Calculated properties

revPBE predicts that TiMoN2 (space group #187) (+2.4% uniaxial strain along [1-100]) has a density of states within about 0.2 eV of the Fermi level of 0.618 states/eV per atom and a mean Fermi velocity of 2.621 10⁵ m/s.
PET-OMat-S (machine-learned potential) predicts that Ta6PtAl (space group P-4m2) has a volume of 17.5 Å³ per atom.